First-principles data

compound & case & functional & remark & reaction energy (electronic) [eV] & free energy change of the reaction at 200 °C, 1 bar of each gas [eV] & free energy change of the reaction at 300 °C, 1 bar of each gas [eV] & free energy change of the reaction at 400 °C, 1 bar of each gas [eV] \\
\hline
reaction Ni(CH2CHCH2)2(g) + 4 SiH4(g) → NiSi2(s) + 2 SiH3CH2CHCH2(g) + 5 H2(g) & - & RPBE//rev-vdW-DF2 & this method missed its lab check, putting depositions too far uphill & -1.97 & -3.14 & -3.37 & -3.61 \\
the reaction Cu(hfac)(vtms)(g) + [AlI3]2(g) + 2 H2(g) → CuAl(s) + Al(hfac)I2(g) + vtms(g) + 4 HI(g) & hfac: hexafluoroacetylacetonate, vtms: vinyltrimethylsilane, SiC5H12 & r²SCAN+rVV10//rev-vdW-DF2 & this method missed its lab check, putting depositions too far uphill & 2.46 & 0.81 & 0.51 & 0.21 \\
the reaction Ni(CH2CHCH2)Cp(g) + 16 H2O(g) → Ni(s) + 8 CO2(g) + 21 H2(g) & - & r²SCAN+rVV10//rev-vdW-DF2 & this method missed its lab check, putting depositions too far uphill & 7.69 & -1.82 & -3.05 & -4.34 \\
reaction Ir(acac)(CO)2(g) + 1/2 CH3OH(g) → Ir(s) + Hacac(g) + 1/2 HCHO(g) + 2 CO(g) & Hacac: acetylacetone (enol), acac: acetylacetonate & RPBE//rev-vdW-DF2 & this method missed its lab check, putting depositions too far uphill & 1.72 & 0.10 & -0.19 & -0.48 \\
reaction Mo(PF3)6(g) + 4 Si2Cl6(g) → MoSi2(s) + 6 SiCl4(g) + 6 PF3(g) & - & r²SCAN+rVV10//rev-vdW-DF2 & this method missed its lab check, putting depositions too far uphill & 2.26 & -3.21 & -4.23 & -5.22 \\
W(CH3)6(g) + 3 CH3CH2OH(g) → W(s) + 3 CH3CHO(g) + 6 CH4(g) & - & rev-vdW-DF2 & this method missed its lab check, putting depositions too far uphill & -4.59 & -8.16 & -8.82 & -9.47 \\
reaction Co(acac)2(g) + 2 SiH4(g) → CoSi2(s) + 2 CH3CCH(g) + 2 HCHO(g) + 2 CO(g) + 5 H2(g) & acac: acetylacetonate & rev-vdW-DF2 & this method missed its lab check, putting depositions too far uphill & 6.67 & 0.30 & -0.84 & -2.00 \\
reaction Al(CH3)3(g) + 1/3 [CuCl]3(g) → Cu(s) + Al(CH3)2Cl(g) + CH3(g) & - & RPBE//rev-vdW-DF2 & this method missed its lab check, putting depositions too far uphill & 0.51 & 0.02 & -0.06 & -0.15 \\